DFT results

crystal; symmetry; system; theory; result
SnCrNi2O6; R3; 119Sn Mössbauer spectrum; r²SCAN; "isomer shift (IS) at the Sn site relative to CaSnO3 or SnO2 0.28 mm/s; Sn quadrupole splitting -0.25 mm/s; V_zz at the Sn nucleus 3.04 ×10²¹ V/m²; η_Q(Sn) 0.00"
C12H14Br2N2Zn; C2/c; -; r2SCAN+rVV10; "magnitude of e²qQ/h at the Zn site 7.63 MHz; highest zero-field quadrupole resonance frequency of the Zn nuclei 2.17 MHz; V_zz at the Br nucleus 22.2 ×10²¹ V/m²; η_Q(Br) 0.33; magnitude of e²qQ/h at the Br site 166 MHz; highest zero-field quadrupole resonance frequency of the Br nuclei 84.2 MHz"
MnSrBaS3; Pnma; -; r2SCAN+rVV10; "occupation n_5p per Ba atom 6.0; VBM-referenced center of mass of the occupied Ba 5p partial DOS -12.41 eV; occupation n_3d per Mn atom 5.4; VBM-referenced center of mass of the occupied Mn 3d partial DOS -2.36 eV; occupation n_3p per S atom 5.3; VBM-referenced center of mass of the occupied S 3p partial DOS -2.20 eV"
Ir2Ni4Co3; C2/m; -; r²SCAN; "saturation magnetisation μ_0M_s 1.20 T; P(E_F) -61 %"